| Crystal | System | Method | Remark | Stable charge state q at EF = EV (4H-SiC) [e] | Stable charge state for EF at the 4H-SiC conduction band minimum [e] |
|---|---|---|---|---|---|
| polar-face SiO2/4H-SiC structure with one C atom near the interface replaced by S | 1.2 Å into the 4H-SiC from interface 1, the Si face, (0001), of 4H-SiC against SiO2, at a site bonded to 4 Si | r²SCAN | one site in one model; shallow levels aren't counted | 2 | 0.00 |